Simulation summary

amorphous-phase InGaZnO4, hydroxyl's H at an O vacancy holding two H (charge +2)
functional: HSE06 on r2SCAN geometries
remark: such values missed their lab check, which had only other elements; a learned potential made the glass; some sites aren't minima in HSE06; some sites include a lasting rearrangement of the glass
²H C_Q magnitude (mean of 15 sites): 0.220 MHz
smallest absolute ²H quadrupole coupling constant C_Q among 15 sites: 0.101 MHz
largest absolute ²H quadrupole coupling constant C_Q among 15 sites: 0.313 MHz
site-to-site variation in the absolute ²H quadrupole coupling constant C_Q (1σ, 15 sites): 0.067 MHz
average absolute value of C_Q(²H) across the 4 O–H sites whose O has 1 In and 1 Ga bonded neighbors: 0.170 MHz
size of the quadrupole coupling C_Q of ²H (mean over the 3 sites where its O is bonded to 1 In, 1 Ga and 1 Zn): 0.248 MHz

a-SiO2 slab with 4.1 surface OH per nm², reaction O-H* + HfI4 → O-HfI3* + HI at a full inhibitor layer of acetic acid (bound by AcOH + OH* → C2H3O2* + H2O; 3.4 per nm²), 1.45 nm² supercell
functional: rev-vdW-DF2//r2SCAN+rVV10
remark: not checked against measurements; one patch of a glass that a learned potential made; the slab has a lower form
E(adsorbed products) − E(separated reactants): -0.70 eV
ΔE, separated reactants → separated products: -0.35 eV

3-atom W cluster on Ru(0001), with a full layer of H in fcc hollows, lowest-energy motif found, surface reactions not excluded
functional: r2SCAN+rVV10
remark: it reacts with the surface, and a lower structure may well be missing
minimum intra-cluster W-W bond length: 2.44 Å
nearest-neighbour distance to surface H: 1.88 Å
net atomic charge summed over the cluster, Bader method: 2.63 e
ms of the cluster (Hirshfeld, net): 0.0 Bohr magnetons
binding energy of the cluster to the surface, relative to the free cluster in the same frozen geometry (positive if bound): 13.18 eV

amorphous HfO2 surface with OH at an areal density of 6.7 nm⁻², C atom (bonded to H and 2 N; C-N 1.33 to 1.34 Å) of intact adsorbed 1,2,4-triazole, surface coverage 0.84 nm⁻²
functional: PBEsol ΔSCF on r2SCAN+rVV10 geometries
remark: its lab check passed, but had no case like this; one small patch, and a learned potential made the glass; less sure, as electrons probably drifted into a level that the hole pulls down
C 1s XPS binding energy referred to the vacuum level of the surface before adsorption and calibrated to a single measured peak: 291.67 eV

isolated Co adatom on the clean p(2×2) buckled-dimer Si(100) surface
functional: rev-vdW-DF2
remark: the same calculation in r2SCAN+rVV10 missed its lab check on metal adatoms; the adatom is metastable, as it's lower once it enters or rearranges the surface; it lies within the top layers, so is no ordinary adatom
adatom adsorption energy E_ads (gas-phase atom as zero, negative if bound): -4.332 eV

the reaction SiH4* → SiH3* + H* on Mo(110) precovered with 7.1 F per nm², 1.12 nm² cell
functional: optB88-vdW//rev-vdW-DF2
remark: the same calculation in rev-vdW-DF2 missed its lab check on clean surfaces' barriers; the layer rearranges into a higher form than its reference, and a lower one may exist; an adsorbed state may be short-lived; it may split as it lands
energy barrier for the surface reaction from the adsorbed initial state: 0.02 eV

bare RuAl(110), C atom (bonded to O and Cr, and to 2 Ru and Al of the surface; one of 4 alike) of intact adsorbed Cr(CO)6, coverage 1.00 per nm²
functional: r2SCAN ΔSCF on r2SCAN+rVV10 geometries
remark: not checked against measurements; at best metastable, as a reacted form is lower
XPS chemical shift of C 1s vs. C bonded to O and Cr in the free Cr(CO)6 molecule, corrected by adding the adsorbate-free surface's work function: -3.58 eV
initial-state part of the C 1s shift (relative to C bonded to O and Cr in gaseous Cr(CO)6, after adding the adsorbate-free surface's work function): -0.33 eV
final-state (screening) part of the C 1s shift (relative to C bonded to O and Cr in gaseous Cr(CO)6, after adding the adsorbate-free surface's work function): -3.25 eV

a-InGaZnO (In:Ga:Zn = 5:1:6), O atom (bonded to 1 Ga and 3 Zn; 2.94 Å from the defect) at interstitial H (charge -1; as H on metal; nearest metals Zn at 1.7 Å, Zn at 1.8 Å, Zn at 2.7 Å, Zn at 3.1 Å and Zn at 3.2 Å)
functional: HSE06 on r2SCAN geometries
remark: such values missed their lab check; a learned potential made the glass; usually not the lowest form at this charge
electric quadrupole coupling constant C_Q of the O-17 nucleus: -3.68 MHz